Ba$_2$MgCu$_3$Sb$_2$P$_2$ in Pmm2 (superlattice, 1/1 stacking) was studied in GGA-PBEsol, where its average nearest-neighbor distance around P (CN = 4) equals 2.567 Å.

Within LAK, Fe$_4$Co$_2$SiGe in P$\bar{4}$m2 (superlattice, 1/1 stacking) is found to have a density of states N(E) averaged over approximately E$_F$ ± 0.4 eV of 0.614 states/eV per atom, a spin polarization ratio near the Fermi energy of -41.78 % and a max. atomic spin moment m$_s$ of 2.889 Bohr magnetons.

Within DFT-LDA, Nb$_2$Mo$_2$C$_3$ in R$\bar{3}$m (superlattice, 2/2 stacking) is found to have a V/N of 11.6 Å3/atom.

Nb$_3$Ti$_2$Mo$_2$ in R$\bar{3}$m was studied in BEEF-vdW, where its density of states N(E) averaged over approximately E$_F$ ± 0.4 eV equals 1.254 states/eV per atom.

Within GGA-PBEsol, HfWSi in Pnma (remark: doubtful: two programs disagree under PBEsol) is found to have an extinction coefficient κ (λ = 589 nm) of 2.642 and an extinction coefficient κ (λ = 193 nm) of 2.062.

Within LAK, quaternary Heusler MnFeCoGa in F$\bar{4}$3m (superlattice, 1/1 stacking) is found to have a density of states N(E) averaged over approximately E$_F$ ± 0.4 eV of 0.930 states/eV per atom, a spin polarization ratio near the Fermi energy of -64.19 % and a max. atomic spin moment m$_s$ of 3.504 Bohr magnetons.

CeCuOS in P4/nmm was studied in SCAN+rVV10, where its density of states N(E) averaged over approximately E$_F$ ± 0.4 eV equals 0.515 states/eV per atom, its spin polarization ratio near the Fermi energy equals 97.79 % and its max. atomic spin moment m$_s$ equals 0.868 Bohr magnetons.

Within GGA-PBEsol, Li2TaNbO4 in P-3m1 (2 + 2 superlattice) is found to have a mean electronic dielectric constant ε$_∞$ of 8.128 and a long-wavelength refractive index n$_∞$ averaged over polarisation directions of 2.851.

ZrPdCuIn in P4$_2$/mmc was studied in r²SCAN, where its V/N equals 17.2 Å3/atom.

Nb$_2$Ir$_3$Ru$_3$ in P$\bar{6}$m2 (superlattice, 1/1 stacking) was studied in GGA-PBEsol, where its formation energy equals -0.39 eV/atom.

Within DFT-LDA, CaPbTl$_2$Se$_2$Br$_2$ in R3m (superlattice, 1/1 stacking) is found to have a directionally averaged hole effective mass (harmonic mean) of 0.360 m_e.

Within HSE, Nb$_3$Co in Pm$\bar{3}$n is found to have a density of states N(E) averaged over approximately E$_F$ ± 0.4 eV of 0.604 states/eV per atom.

Ag$_6$InSn in Cmme (superlattice, 2/2 stacking) was studied in r²SCAN, where its density of states N(E) averaged over approximately E$_F$ ± 0.4 eV equals 0.251 states/eV per atom.

Within rev-vdW-DF2, La$_2$Rh$_2$B$_2$CN in P4mm (superlattice, 1/1 stacking) is found to have a formation energy of -0.87 eV/atom.

Within r²SCAN, BaPdRuSiGe in C222 (superlattice, 1/1 stacking) is found to have an average nearest-neighbor distance around Si (CN = 4) of 2.375 Å.

tin tungstate (SnWO$_4$) in I4$_1$md was studied in r²SCAN, where its real refractive index (193 nm) equals 1.675 and its extinction coefficient κ (λ = 193 nm) equals 1.082.

A freestanding sheet of SnHgSe$_2$ (parallel-stacked bilayer, Se on top of Se) was studied in DFT-LDA (remark: doubtful), where its E$_{vac}$ − E$_{VBM}$ equals 4.46 eV.

Zr2Fe7 in C2/m was studied in PET-OMat-S (machine-learned potential), where its formation energy equals -0.17 eV/atom.

Within r2SCAN+SOC, Sc$_3$CuPt in P2/m (superlattice, 1/1 stacking) is found to have a density of states N(E) averaged over approximately E$_F$ ± 0.4 eV of 0.735 states/eV per atom.

A freestanding sheet of Mn$_2$SSe$_2$ (180°-twisted bilayer, Se-on-S stacking) was studied in rVV10, where its workfunction equals 5.43 eV.

BaNiRuGe$_2$ in I$\bar{4}$m2 was studied in SevenNet-0 (machine-learned potential) (remark: doubtful: it relaxed to a cell whose proportions differ from the given one's by over 8%), where its second-order elastic constant C$_{44}$ equals 24.03 GPa, its Poisson's ratio (Hill) equals 0.333, its polycrystalline longitudinal elastic wave velocity v$_l$ equals 3.556 km s⁻¹, its shear sound speed (polycrystalline) equals 1.780 km s⁻¹ and its θ$_D$ from elastic constants equals 214.8 K.

TaNbN$_2$ in Pmma (superlattice, 3/3 stacking) was studied in HSE, where its V/N equals 10.5 Å3/atom.

A freestanding sheet of MgSnSi$_2$O$_6$ (parallel bilayer, Sn-on-Mg stacking) was studied in HSE06+D3 (remark: doubtful), where its E$_{vac}$ − E$_{VBM}$ equals 3.05 eV.

Ta$_3$FeNi in Cmme (superlattice, 2/2 stacking) was studied in PET-OMat-S (machine-learned potential), where its Voigt–Reuss–Hill shear modulus equals 48.42 GPa, its polycrystalline Young's modulus (Hill) equals 133.6 GPa, its Poisson's ratio (Hill) equals 0.380, its polycrystalline longitudinal elastic wave velocity v$_l$ equals 4.200 km s⁻¹, its shear sound speed (polycrystalline) equals 1.849 km s⁻¹ and its θ$_D$ from elastic constants equals 249.7 K.

Within HSE, TiNbAl$_2$ in P4/mmm (superlattice, 1/1 stacking) is found to have a formation energy of -0.43 eV/atom.

Within DFT-LDA, In$_2$GaAlSb$_2$As$_2$ in Cm (superlattice, 2/2 stacking) is found to have a V/N of 28.0 Å3/atom.

Within MACE-MPA-0 (machine-learned potential), Gd$_4$BiSbO$_4$ in P4/mmm (superlattice, 1/1 stacking) is found to have a bulk modulus K of 73 GPa.

Within r²SCAN, TiNb in P$\bar{6}$m2 (superlattice, 1/1 stacking) is found to have a density of states N(E) averaged over approximately E$_F$ ± 0.4 eV of 1.289 states/eV per atom.

CrCo$_2$Ru in I$\bar{4}$m2 was studied in HSE, where its density of states N(E) averaged over approximately E$_F$ ± 0.4 eV equals 0.801 states/eV per atom.

ScAgCuGa in F-43m was studied in GGA-PBEsol, where its formation energy equals -0.34 eV/atom.

Within GGA-PBEsol, Si2SnGe in P-4m2 (1 + 1 superlattice) is found to have a bulk modulus K of 69 GPa.

FeRuSi$_4$ in P4/mmm (superlattice, 1/1 stacking) was studied in SCAN, where its formation energy equals -0.34 eV/atom.